Simulation summary

| compound | functional | log10 of the forward rate coefficient in s⁻¹ at 200 °C | log10 of the forward rate coefficient in s⁻¹ at 300 °C | log10 of the forward rate coefficient in s⁻¹ at 400 °C | log10 of the reverse rate constant in s⁻¹ at 300 °C, per site at unit coverages |
|---|---|---|---|---|---|
| bond cleavage in Mo(NH₃)I* yielding Mo(NH₃)* and I* on the Mo/N-terminated (001) facet of β-phase Mo₂N | harmonic transition-state theory on RPBE//rev-vdW-DF2 | 11.6 | 11.7 | 11.8 | 10.8 |